Simulation summary

Crystal  System  Functional  Remark  Result
InAs:Cd (F-43m, N_Cd = 2.8×10²⁰ cm⁻³, 1.56% of In sites)  periodic array of neutral dopants, at the undoped r2SCAN+rVV10 lattice  r²SCAN  not checked against measurements  mean Δa/a0 (free cell) -0.017 %; Δa/a per unit doping concentration -0.62 Å3; computed bandgap shift caused solely by the dopants' lattice strain 0.003 eV
β-Ga2O3 (space group C2/m) doped with 6.3×10²⁰ cm⁻³ Si substituting for 1.67% of the Ga  periodic array of neutral dopants, site beside 4 O, at the undoped r2SCAN lattice  r²SCAN  not checked against measurements  mean Δa/a0 (free cell) 0.042 %; lattice strain along a if the cell were freed 0.185 %; lattice strain along b if the cell were freed -0.030 %; lattice strain normal to a and b if the cell were freed -0.028 %; Δa/a per unit doping concentration 0.66 Å3; computed bandgap shift caused solely by the dopants' lattice strain -0.010 eV
3C-SiC:N (F-43m, [N] = 1.8×10²¹ cm⁻³, 3.7% of C sites)  periodic array of neutral dopants, at the undoped r2SCAN lattice  r²SCAN  not checked against measurements  mean Δa/a0 (free cell) -0.174 %; Δa/a per unit doping concentration -0.97 Å3; computed bandgap shift caused solely by the dopants' lattice strain -0.003 eV
3C-SiC:Al (F-43m, [Al] = 3.0×10²¹ cm⁻³, 6.25% of C sites)  periodic array of neutral dopants, at the undoped r2SCAN lattice  r²SCAN  not checked against measurements  mean Δa/a0 (free cell) 1.877 %; Δa/a per unit doping concentration 6.21 Å3; computed bandgap shift caused solely by the dopants' lattice strain 0.037 eV
InP:S (F-43m, N_S = 6.1×10²⁰ cm⁻³, 3.12% of P sites)  periodic array of neutral dopants, at the undoped r2SCAN+rVV10 lattice  r²SCAN  not checked against measurements; rough, as the carriers share unlike valleys  mean Δa/a0 (free cell) 0.192 %; Δa/a per unit doping concentration 3.13 Å3; computed bandgap shift caused solely by the dopants' lattice strain -0.034 eV
hexagonal WSe2 (2H, P63/mmc) with 6.25% N occupancy of the Se site (2.0×10²¹ N atoms/cm³)  bulk layered crystal, periodic array of neutral dopants, at the undoped r2SCAN+rVV10 lattice  r²SCAN+rVV10  not checked against measurements  mean Δa/a0 (free cell) -0.441 %; relative change in lattice parameter c on relaxing the cell -0.026 %; stress-free strain perpendicular to c -0.648 %; Δa/a per unit doping concentration -2.19 Å3; computed bandgap shift caused solely by the dopants' lattice strain 0.005 eV
GaN in the P63mc structure containing 6.1×10²⁰ oxygen impurities per cubic centimeter on 1.39% of the nitrogen lattice positions  periodic array of neutral dopants, at the undoped r2SCAN lattice  r²SCAN  not checked against measurements  mean Δa/a0 (free cell) 0.111 %; relative change in lattice parameter c on relaxing the cell 0.158 %; stress-free strain perpendicular to c 0.088 %; Δa/a per unit doping concentration 1.82 Å3; computed bandgap shift caused solely by the dopants' lattice strain -0.025 eV
Ia-3 phase of In2O3 with hydrogen incorporated at 2.08% of its oxygen sites (9.5×10²⁰ dopants per cm³)  periodic array of neutral dopants, at the undoped r2SCAN lattice  r²SCAN  not checked against measurements  mean Δa/a0 (free cell) 0.172 %; Δa/a per unit doping concentration 1.80 Å3; computed bandgap shift caused solely by the dopants' lattice strain -0.029 eV
crystalline germanium (Fd-3m) with 3.4×10²⁰ cm⁻³ of nitrogen impurities occupying 0.781% of the lattice sites  periodic array of neutral dopants, at the undoped r2SCAN lattice  r²SCAN  -  mean Δa/a0 (free cell) -0.238 %; Δa/a per unit doping concentration -6.96 Å3
InP (F-43m) with Cd on 6.25% of the In sites (1.2×10²¹ cm⁻³)  periodic array of neutral dopants, at the undoped r2SCAN+rVV10 lattice  r²SCAN  not checked against measurements  mean Δa/a0 (free cell) -0.061 %; Δa/a per unit doping concentration -0.50 Å3; computed bandgap shift caused solely by the dopants' lattice strain 0.011 eV
heavily carbon-doped InAs (F-43m, 1.1×10²¹ dopant atoms/cm³ on 6.25% of the arsenic sites)  periodic array of neutral dopants, at the undoped r2SCAN+rVV10 lattice  r²SCAN  not checked against measurements  mean Δa/a0 (free cell) -1.072 %; Δa/a per unit doping concentration -9.65 Å3; computed bandgap shift caused solely by the dopants' lattice strain 0.177 eV
GaAs (F-43m) with O on 1.56% of the As sites (3.4×10²⁰ cm⁻³)  periodic array of neutral dopants, at the undoped r2SCAN lattice  r²SCAN  -  mean Δa/a0 (free cell) -0.230 %; Δa/a per unit doping concentration -6.70 Å3